Computed values

| formula | symmetry | method | reflectance (450 nm) [%] | reflectance (550 nm) [%] | reflectance (633 nm) [%] | reflectance (650 nm) [%] |
|---|---|---|---|---|---|---|
| Y<sub>2</sub>AlS | Cmcm | r2SCAN meta-GGA | 35 | 45 | 49 | 49 |
| Ca5MgZn2 | I4/mcm | r2SCAN meta-GGA | 79 | 78 | 80 | 79 |
| SrPd<sub>4</sub>Si<sub>12</sub> | Im-3 | r2SCAN meta-GGA | 55 | 58 | 54 | 53 |
| Li<sub>2</sub>MgPd<sub>4</sub>Al | R-3m | r2SCAN meta-GGA | 57 | 63 | 65 | 66 |
| LaPd<sub>2</sub>SiP | I4mm | r2SCAN meta-GGA | 44 | 43 | 43 | 44 |
| Sr<sub>2</sub>LaRh<sub>4</sub>Sn<sub>3</sub> | P-4m2 | r2SCAN meta-GGA | 49 | 50 | 45 | 44 |
| SrAuSn3 | Cmmm | r2SCAN meta-GGA | 53 | 59 | 60 | 60 |
| La<sub>5</sub>AuAl<sub>19</sub> | I4mm | r2SCAN meta-GGA | 62 | 58 | 60 | 60 |